Simulation summary

crystal; space group; functional; density [g/cc]; ΔE vs. competing phases [meV atom⁻¹]; crystal binding energy relative to isolated atoms [eV per atom]
Sr4Bi2Te; I-42d; r²SCAN+rVV10; 5.85; -26; 3.59